Calculations on molybdenum oxide (MoO₂) in Fm-3m, No. 225 with r2SCAN+U yield a magnetic moment of 0.67 Bohr magnetons per atom.

With DFT-r2SCAN, we obtain for Ba₄Fe₂Mn₂Ni₂O₂₁Sm₄Zn₂ in P-4m2, No. 115 a cell volume per atom of 12.6 A^3/atom.

Calculations on AgV2O5 in C2/m with r2SCAN+U yield a calculated minimum vertical gap between the valence and conduction bands of 0.85 eV.

With DFT-r2SCAN, we obtain for ZrNbFe4 in F-43m a compression modulus of 151 GPa.

Calculations on calcium ruthenium oxide (CaRu₂O₆) in Pnma, No. 62 with DFT-r2SCAN yield a rigidity modulus of 86 GPa and a tensile modulus of 216 GPa.

With r2SCAN+U, we obtain for FeGa₂MnO₁₂Rh₄ in P1, No. 1 a formation energy per atom of -1.48 eV/atom.

Calculations on iron aluminum antimonide (FeAlSb) in Ima2, No. 46 with r2SCAN+rVV10 yield a crystal density of 6.91 g/cm3, a ΔE vs. competing phases of 150 meV per atom, a cohesive energy of 3.86 eV/atom and an electronic DOS g(E_F) of 0.10 per eV per atom.

Calculations on Cu3Al20Sb21 in P1 with DFT-HSE06 yield a calculated minimum vertical gap between the valence and conduction bands of 1.31 eV and a calculated band gap including spin-orbit coupling of 1.03 eV.

With DFT-r2SCAN, we obtain for Bi2UO6 in P21/c a calculated energy gap of 2.19 eV.

Calculations on barium yttrium germanide (BaYGe₂) in P2₁/m, No. 11 with DFT-r2SCAN yield a cell volume per atom of 27.1 A^3/atom.

With DFT-r2SCAN, we obtain for CoLi₂Mn₂RhSb₂ in P-4m2, No. 115 a crystal density of 7.55 g/cm3, a cohesive energy of 3.47 eV/atom and an electronic DOS g(E_F) of 0.29 per eV per atom.

Calculations on the (001) surface of NiRuTaTe2 in Pnma (no spin) with r2SCAN+rVV10 yield a work function φ of 4.26 eV.

With r2SCAN+rVV10, we obtain for calcium lead telluride (Ca₄PbTe₅) in I4/m, No. 87 a crystal density of 5.13 g/cm3, a ΔE vs. competing phases of 10 meV per atom and a cohesive energy of 4.08 eV/atom.

Calculations on strontium iodide (SrI₂) in P4₂/mnm, No. 136 with DFT-HSE06 yield a calculated energy gap of 4.82 eV.

Calculations on silver tin arsenide (Ag₃Sn₆As) in P-4, No. 81 with DFT-r2SCAN yield a crystal density of 6.46 g/cm3, a ΔE vs. competing phases of 82 meV per atom, a cohesive energy of 3.04 eV/atom and an electronic DOS g(E_F) of 0.16 per eV per atom.

With r2SCAN+rVV10, we obtain for titanium copper phosphide (TiCu₃P₂) in P2/m, No. 10 a formation energy per atom of -0.44 eV/atom.